formula, system, functional, remark, quadrupole coupling C_Q of ¹⁷O [MHz], field-gradient asymmetry η
a-InGaZnO4 (cooling rate 3 K/ps), "O atom (neighbours Ga at 1.87 Å (which has 4 O), Ga at 1.91 Å (5 O), Zn at 2.15 Å (4 O), Zn at 2.24 Å (3 O); 3.17 Å from the defect) at an O vacancy (charge 0; the missing O was bonded to 1 Ga and 3 Zn; nearest metals Ga at 1.6 Å, Zn at 1.8 Å, Zn at 1.8 Å, Zn at 3.1 Å and Ga at 3.4 Å)", r2SCAN, such values missed their lab check; a learned potential made the glass, 2.61, 0.26